First-principles data

Q: What does LDA give for In2Al2STe3 (P3m1) (under biaxial strain of +1% in the (0001) plane)?
A: The m_e* is 0.14 m₀.

Task: estimate the vdW-DF2 result for Au3NbTe4 (Imm2).
Answer: D(E) averaged from about 0.4 eV below to about 0.4 eV above E_F 0.369 states/eV per atom

Task: estimate the LDA result for MgTiBr6 (R-3).
Answer: hole effective mass (harmonic mean over directions) 0.557 m₀

Q: What does PET-OMat-S (machine-learned potential) give for Au2Ge (Fm-3m) (lattice parameters set to Au2Si values)?
A: The polycrystalline P-wave velocity is 3.695 km s⁻¹, the v_t (polycrystal) is 1.526 km s⁻¹ and the Θ_D (elastic) is 194.5 K.

Q: What does r²SCAN give for PdNi6Ag3Sn2 (P-3m1)?
A: The computed band gap E_g is 0.00 eV.

Task: estimate the PET-OMat-S (machine-learned potential) result for MnFeAu4Pd3 (P-1) (P-1 order with 100% unlike pairs).
Answer: bulk modulus K 137 GPa

Task: estimate the MACE-MPA-0 (machine-learned potential) result for Pt5InGe (P4/mmm) (under biaxial strain of +1.5% in the (001) plane).
Answer: cell volume per atom 16.8 Å³/atom

Task: estimate the r2SCAN+D3(BJ) result for HfZrTaS6 (P3m1).
Answer: D(E) averaged from about 0.2 eV below to about 0.2 eV above E_F 0.283 states/eV per atom

Task: estimate the r²SCAN result for MgGa2SiN4 (I-42m).
Answer: bulk modulus K 195 GPa

Task: estimate the HSE06 result for RaSr4O5 (C2/m).
Answer: computed direct gap E_g,dir 4.361 eV

Q: What does HSE06 give for Ta2Se3 (P21/m) (under biaxial strain of -0.75% in the (100) plane)?
A: The computed band gap E_g is 0.00 eV.

Task: estimate the WC result for L12 FePd3 (2.5 GPa) (remark: doubtful).
Answer: average band velocity magnitude at E_F 3.035 10⁵ m/s

Q: What does r²SCAN give for Ca2CrSbO6 (C2/m)?
A: The mean distance between the antimony site and the 6 closest atoms is 1.977 Å.

Q: What does SevenNet-l3i5 (machine-learned potential) give for Li3LuAs2 (P-3m1)?
A: The C44 is 39.02 GPa, the Poisson's ratio from the Hill-averaged bulk and shear moduli is 0.234, the polycrystalline P-wave velocity is 4.377 km s⁻¹, the v_t (polycrystal) is 2.580 km s⁻¹ and the Θ_D (elastic) is 330.5 K.

Task: estimate the r²SCAN result for YCr2Ge2 (I4/mmm) (lattice parameters set to YCr2Si2 values).
Answer: average nearest-neighbour interatomic distance 2.567 Å and mean distance between the germanium site and the 5 closest atoms 2.463 Å

Q: What does GGA-PBEsol give for AgScSeTe (R3m)?
A: The lowest zone-center optical phonon frequency (negative if imaginary) is 66.52 1/cm.